DFT results

Within DFT (r2SCAN), Sc₂Mo₂B₃ (P-1) is found to have a density of states within about 0.4 eV of the Fermi level of 0.445 states/eV per atom. Within DFT (LDA), Ta₅W₂VC₈ (Cm) is found to have a density of states within about 0.4 eV of the Fermi level of 0.358 states/eV per atom. Within DFT (PBEsol), WSi₂C₃ (P3m1) is found to have a density of states within about 0.4 eV of the Fermi level of 0.299 states/eV per atom. Within DFT (PBEsol), Pt substituting for Ir in YIrAsO (P4/nmm) (1 in 8) is found to have a density of states within about 0.4 eV of the Fermi level of 0.341 states/eV per atom. Within HSE12s, neutral Alᵢ in Mg₉In₂Al (P4/mmm) (48 atoms per supercell) is found to have a density of states within about 0.4 eV of the Fermi level of 0.351 states/eV per atom. Neutral Va_Mo in ordered V₃W₀.₅Mo₀.₅ (Amm2) (32 atoms per supercell) was studied in r2SCAN+SOC, where its density of states within about 0.4 eV of the Fermi level equals 1.285 states/eV per atom. Fe₇Co₅Ni₂ (P4/mmm) was studied in PBEsol+SOC, where its density of states within about 0.4 eV of the Fermi level equals 1.078 states/eV per atom, its largest spin moment on one atom equals 2.768 μB and its largest orbital moment on one atom, in size equals 0.070 μB. Ag substituting for Cu in Au5CuBi (P4/mmm) (1 in 4) was studied in rMS-RPBEl, where its density of states within about 0.4 eV of the Fermi level equals 0.358 states/eV per atom. Within DFT (PBEsol), RuNi3Si8 (Fmmm) is found to have a density of states within about 0.4 eV of the Fermi level of 0.229 states/eV per atom. Ga_Hf in 1T-HfTe₂ (1 in every 9 substituted) was studied in rev-vdW-DF2, where its density of states within about 0.4 eV of the Fermi level equals 0.296 states/eV per atom. Within BEEF-vdW, NbV₇Pd (Imm2) is found to have a density of states within about 0.4 eV of the Fermi level of 1.152 states/eV per atom and an energy of mixing from Nb8Pd and V8Pd in the I4/mmm structure of 14.31 meV/atom. Within DFT (r2SCAN), Cr₄InAlC₂ (P-6m2) (remark: doubtful: a missing or small moment may come from starting with too little spin, or none) is found to have a density of states within about 0.4 eV of the Fermi level of 0.849 states/eV per atom. Within DFT (PBEsol), Nb substituting for Ta (next to 8 Ta) in Ta7Mo (C2/m) (1 in 28) is found to have a density of states within about 0.4 eV of the Fermi level of 1.201 states/eV per atom. Within DFT (PBEsol), Ga₈P₄AsNSb₂ (Cm) is found to have a density of states within about 0.4 eV of the Fermi level of 0.109 states/eV per atom and an energy of mixing from Ga4P2AsSb and Ga4P2NSb in the P3m1 structure of -9.738 meV/atom. Within BLYP, Pd_In in PtIn₂ (Fm-3m) (1 in every 16 substituted) (remark: doubtful) is found to have a density of states within about 0.4 eV of the Fermi level of 0.378 states/eV per atom. Neutral Va_Pt (13-fold site) in SrPt₄B (P6/mmm) (36 atoms per supercell) was studied in HSE12s, where its density of states within about 0.4 eV of the Fermi level equals 0.325 states/eV per atom.